DFT results

1. AlN, layered hexagonal, buckling suppressed by constraint, Y dopant on 8.33% of cation sites, clamped to the wurtzite phase's (0001) plane at +3% biaxial strain, one quasi-random Al44Y4N48 cell: GGA-PBEsol (remark: not checked against measurements) a-axis lattice constant 3.269 Å, lattice parameter c 4.353 Å
2. amorphous Ga-Zn oxide (Ga:Zn = 5:1), O atom (bonded to 3 Ga and 1 Zn; to 3 Ga without the defect; 3.50 Å from the defect) at an O vacancy holding one H (charge +1; as H on metal; the missing O was bonded to 3 Ga; nearest metals Ga at 1.6 Å, Ga at 2.0 Å, Ga at 3.0 Å, Ga at 3.1 Å and Zn at 3.3 Å): r²SCAN (remark: such values missed their lab check; a learned potential made the glass; includes a lasting rearrangement of the glass) ¹⁷O quadrupole coupling C_Q (eQV_zz/h) 3.94 MHz, quadrupolar asymmetry 0.53
3. diffusion of Co along the (10-11)[1-210] symmetric tilt GB in hcp Ru: RPBE (remark: the same calculation in r2SCAN missed its lab check) segregation energy referenced to the solute's lowest-energy site in bulk Ru (negative values favor segregation) -0.37 eV
4. amorphous-phase CaMgSi2O6, one He atom, at one cell's lowest site, centred 2.9 Å from the nearest atom of the undisturbed glass, closest contact He to O 2.91 Å: rev-vdW-DF2 on r2SCAN+rVV10 geometries (remark: not checked against measurements; a learned potential made the glass) ΔE_sol (free gas → dissolved state, negative if exothermic) -0.04 eV
5. IrF6* → IrF5* + F* on Ir(211) already carrying 7.3 × 10¹⁴ NH/cm², 1.09 nm² cell: harmonic transition-state theory on r2SCAN+rVV10//rev-vdW-DF2 (remark: the same calculation in rev-vdW-DF2 missed its lab check on clean surfaces' barriers; the layer rearranges into a higher form than its reference, and a lower one may exist; may be too fast, as any rise to the separated fragments isn't counted) base-10 logarithm of the reaction probability per incident gas molecule at 300 °C, if not blocked by the layer 0.0
6. H_i near the SiO2/Si-strained Si0.75Ge0.25(110) interface, 0.2 Å into the Si0.75Ge0.25 from interface 1, bonded to 1 Si at charge +1, bonded to 1 Si at charge -1, Fermi level at the VBM of Si0.75Ge0.25, against H2 molecules: HSE (remark: one site in one model; its rebonding leaves an atom further out short of a bond; not checked against measurements) formation energy (q = 0) 1.51 eV
7. bixbyite In2O3, C_O-Ti_In, charge +2, spin 1/2, on the In site with 6 O at a mean 2.19 Å, about C1 symmetry, nucleus: Ti with 5 O at 1.97 to 2.07 Å and 1 C at 1.99 Å, part of the defect, 1.99 Å from the atom with the most spin: HSE (remark: not checked against measurements) ⁴⁷Ti quadrupolar coupling constant -38.0 MHz, η_EFG 0.43
8. H2O_ads + Cl_ads → HCl_ads + OH_ads on mixed Al/Cu-terminated η2-CuAl(001) (b < c < a): optB88-vdW//rev-vdW-DF2 (remark: not checked against measurements) reaction energy with each species adsorbed separately 0.74 eV